Computed values

cubic diamond (C), pair made of a H interstitial and substitutional Mg, charge +1, spin 1, about C3v symmetry, nucleus: H with 1 C at 1.01 Å and 1 Mg at 1.58 Å, part of the defect, 2.22 Å from the atom with the most spin | DFT-HSE06 | isotropic ¹H hyperfine coupling a 2.39 MHz | axial ¹H hyperfine coupling b (A∥ = a + 2b) -0.35 MHz | net spin on the atom (in its Voronoi cell) 0.042 electrons | net s spin on the atom (in its PAW sphere) 0.001 electrons | net p spin on the atom (in its PAW sphere) -0.001 electrons
zircon-type HfSiO<sub>4</sub>, pair made of a H interstitial and Hf-site Ti, charge 0, spin 1/2, about C1 symmetry, nucleus: H with 1 O at 0.98 Å, part of the defect, 2.42 Å from the atom with the most spin | PBEsol on HSE06 geometries | isotropic ¹H hyperfine coupling a 1.78 MHz | axial ¹H hyperfine coupling b (A∥ = a + 2b) 6.00 MHz | net spin on the atom (in its Voronoi cell) 0.011 electrons
baddeleyite (ZrO<sub>2</sub>), pair made of a H interstitial and Zr-site Sc, charge -1, spin 1/2, about C1 symmetry, nucleus: H with 1 O at 0.98 Å and 1 Sc at 2.27 Å, part of the defect, 2.6 Å from the atom with the most spin | DD-PBE0 on HSE06 geometries (remark: this charge is never the stable one) | isotropic ¹H hyperfine coupling a -2.28 MHz | axial ¹H hyperfine coupling b (A∥ = a + 2b) -3.49 MHz | net spin on the atom (in its Voronoi cell) 0.060 electrons
cubic Y2O3 (space group Ia-3), Si on Y's site next to interstitial H, charge +1, spin 1/2, on the Y site with 6 O at a mean 2.28 Å, about C1 symmetry, nucleus: H with 1 O at 1.00 Å and 2 Y at 2.64 to 2.71 Å, part of the defect, 2.1 Å from the atom with the most spin | DFT-HSE06 (remark: this charge is never the stable one) | isotropic ¹H hyperfine coupling a -21.8 MHz | axial ¹H hyperfine coupling b (A∥ = a + 2b) 34.0 MHz | net spin on the atom (in its Voronoi cell) 0.246 electrons | net s spin on the atom (in its PAW sphere) -0.003 electrons | net p spin on the atom (in its PAW sphere) 0.020 electrons
4H-SiC (space group P6<sub>3</sub>mc), pair made of a H interstitial and Si-site vanadium, 4H polytype, charge -2, spin 1, on the quasi-cubic site of Si, about Cs symmetry, nucleus: H with 1 V at 1.70 Å and 3 Si at 1.86 to 1.87 Å, part of the defect, 1.7 Å from the atom with the most spin | PBEsol on HSE06 geometries | isotropic ¹H hyperfine coupling a -15.9 MHz | axial ¹H hyperfine coupling b (A∥ = a + 2b) 12.3 MHz | net spin on the atom (in its Voronoi cell) 0.063 electrons
theta-Al2O3 (space group C2/m), F on O's site next to interstitial H, charge -1, spin 1/2, on the O site with 3 Al at a mean 1.83 Å, about C1 symmetry, nucleus: H with 2 Al at 1.65 to 1.66 Å, part of the defect, 2.86 Å from the atom with the most spin | r2SCAN on HSE06 geometries (remark: this charge is never the stable one) | isotropic ¹H hyperfine coupling a 13.6 MHz | axial ¹H hyperfine coupling b (A∥ = a + 2b) 4.03 MHz | net spin on the atom (in its Voronoi cell) 0.030 electrons
rock salt MgO, pair made of a H interstitial and Mg-site Al, charge +1, spin 1/2, about Cs symmetry, nucleus: H with 4 Mg at 1.84 to 1.91 Å and 4 O at 1.91 to 1.98 Å, part of the defect and with the most spin | r2SCAN on HSE06 geometries (remark: this charge is never the stable one) | isotropic ¹H hyperfine coupling a 1198 MHz | axial ¹H hyperfine coupling b (A∥ = a + 2b) 1.76 MHz | net spin on the atom (in its Voronoi cell) 0.493 electrons
rutile SnO<sub>2</sub> (space group P4<sub>2</sub>/mnm), pair made of a H interstitial and Sn-site In, charge +1, spin 1/2, about C1 symmetry, nucleus: H with 1 O at 0.98 Å, part of the defect, 3.47 Å from the atom with the most spin | r2SCAN on HSE06 geometries | isotropic ¹H hyperfine coupling a 0.13 MHz | axial ¹H hyperfine coupling b (A∥ = a + 2b) 1.25 MHz | net spin on the atom (in its Voronoi cell) 0.000 electrons
β-Ga<sub>2</sub>O<sub>3</sub> (space group C2/m), pair made of a H interstitial and Ga-site Li, charge 0, spin 1/2, on the Ga site with 4 O at a mean 1.84 Å, about C1 symmetry, nucleus: H with 1 O at 0.97 Å, part of the defect, 3.36 Å from the atom with the most spin | r2SCAN on HSE06 geometries | isotropic ¹H hyperfine coupling a -0.41 MHz | axial ¹H hyperfine coupling b (A∥ = a + 2b) 1.56 MHz | net spin on the atom (in its Voronoi cell) 0.000 electrons
w-AlN, pair made of a H interstitial and Al-site Ga, charge 0, spin 1/2, about Cs symmetry, nucleus: H with 3 Al at 1.97 Å and 3 N at 2.11 to 2.12 Å, part of the defect and with the most spin | r2SCAN on HSE06 geometries (remark: this charge is never the stable one) | isotropic ¹H hyperfine coupling a 1169 MHz | axial ¹H hyperfine coupling b (A∥ = a + 2b) -0.18 MHz | net spin on the atom (in its Voronoi cell) 0.529 electrons
ZrSiO4 (space group I41/amd), La on Zr's site next to interstitial H, charge -1, spin 1/2, about C1 symmetry, nucleus: H with 1 O at 0.99 Å, part of the defect, 2.61 Å from the atom with the most spin | PBEsol on HSE06 geometries (remark: this charge is never the stable one) | isotropic ¹H hyperfine coupling a 9.40 MHz | axial ¹H hyperfine coupling b (A∥ = a + 2b) 2.94 MHz | net spin on the atom (in its Voronoi cell) 0.014 electrons